When one HF molecule in amorphous-phase SiO₂ is calculated with r²SCAN+rVV10 (remark: not checked against measurements; a learned potential made the glass), the solution energy E_sol at the lowest-energy site (gas-phase reference, negative = bound, median over 5 simulation cells) is -0.51 eV and the E_sol + ΔZPE (lowest-energy site, free-gas reference, negative if bound, median of 5 cells) is -0.43 eV.